| Formula | System | Functional | Remark | Result |
|---|---|---|---|---|
| Si(111) with one H bonded to every outermost Si atom | etch step (*Si)SiH3 + HCl(g) → *SiH + SiH3Cl(g) (HCl breaking the last Si-Si back bond), 1.15 nm² surface cell | transition-state theory on RPBE//r2SCAN+rVV10 | r2SCAN+rVV10 missed its lab check on barriers | log10 of the reaction rate per free site (s⁻¹) from the gas at 1 Torr and 25 °C -25.6; log10 of the reaction rate per free site (s⁻¹) from the gas at 1 Torr and 250 °C -13.6; log10 of the reaction rate per free site (s⁻¹) from the gas at 1 Torr and 600 °C -7.2 |
| α-cristobalite SiO2(101) with 4.9 Q3 silanols (single Si-OH) per nm² | reaction O-Si(nPr)Cl2* + H → O-SiCl2* + C3H8 (ligand's removal by a hydrogen atom; following O-H* + Si(nPr)Cl3 → O-Si(nPr)Cl2* + HCl; the grafted Si is bonded to one O of the surface), 1.63 nm² surface cell | transition-state theory on ωB97M-V//r2SCAN+rVV10 with a CCSD(T) cluster correction | not checked against measurements | log10 of the reaction rate per free site in s⁻¹ from the gas at 1 Torr and 100 °C -13.2; log10 of the reaction rate per free site in s⁻¹ from the gas at 1 Torr and 200 °C -9.3; log10 of the reaction rate per free site in s⁻¹ from the gas at 1 Torr and 300 °C -6.7; log10 of the reaction rate per free site in s⁻¹ from the gas at 1 Torr and 400 °C -4.9 |